Calculated properties

orthorhombic RbSrCuF6 (Imma, #74); r2SCAN meta-GGA; electron density of states mass 12 m_e; effective density of conduction states at 300 K 1.1e+21 per cm³; distance to the next conduction band of its spin 0.71 eV; hole mass 14 m_e; hole density of states mass 16 m_e; effective density of valence states at 300 K 1.6e+21 per cm³
Zr2Ta2Rh (I4/mmm); r2SCAN meta-GGA; quadrupole coupling size (Ta) 1577 MHz; highest NQR line (Ta) 338 MHz; field gradient Vzz (Rh) -6.72 ×10²¹ V/m²; field gradient's asymmetry (Rh) 0.00
orthorhombic BaAc2NpN5 (Immm, #71); r2SCAN meta-GGA; distance to the next valence band 0.18 eV
Sr2AsI (R-3m); r2SCAN+rVV10; energy above hull 0.0 meV/atom; cohesive energy 3.81 eV/atom; density 4.42 g/cm³; formation energy with spin-orbit coupling -1.700 eV/atom
Ti3VZn4 (Pmmm); r2SCAN meta-GGA; elastic constant (C11) 166 GPa; elastic constant (C12) 90.2 GPa; elastic constant (C13) 91.5 GPa; elastic constant (C22) 162 GPa; elastic constant (C23) 87.6 GPa; elastic constant (C33) 164 GPa
tetragonal SrPd2GaSn (P4/nmm, #129); r2SCAN meta-GGA; bulk modulus 83 GPa
cubic Rb6MnCl8 (Fm-3m, #225); r2SCAN+U+rVV10; site moments (Mn) 4.55 μB
monoclinic BaMgVF7 (P2_1/c, #14); r2SCAN+U; site moments (V) 1.50 μB